Task: estimate the r2SCAN on HSE06 geometries result for a defect pair of N replacing O and La replacing Hf in monoclinic hafnium oxide in P2₁/c (charge -1, spin 1/2, on the O site with 4 Hf at a mean 2.20 Å, about C1 symmetry, nucleus: O with 3 Hf at 2.05 to 2.15 Å, 2.79 Å from the atom with the most spin) (remark: this charge is never the stable one).
Answer: quadrupole coupling eQVzz/h of ¹⁷O -0.55 MHz and net spin on the atom (in its Voronoi cell) 0.036 electrons

Task: estimate the r2SCAN on HSE06 geometries result for a defect pair of Y replacing Zr and Y replacing Zr in monoclinic zirconia in P2₁/c (charge -1, spin 1/2, about C1 symmetry, nucleus: O with 3 Zr at 2.06 to 2.17 Å, 2.69 Å from the atom with the most spin) (remark: this charge is never the stable one).
Answer: quadrupole coupling eQVzz/h of ¹⁷O -1.83 MHz and net spin on the atom (in its Voronoi cell) 0.098 electrons

Task: estimate the r2SCAN on HSE06 geometries result for Ir at an interstitial site in alpha-alumina (charge 0, spin 1/2, about C1 symmetry, nucleus: O with 3 Al at 1.81 to 1.98 Å and 1 Ir at 2.05 Å, 2.05 Å from the atom with the most spin) (remark: this charge is never the stable one).
Answer: quadrupole coupling eQVzz/h of ¹⁷O 2.68 MHz and net spin on the atom (in its Voronoi cell) 0.065 electrons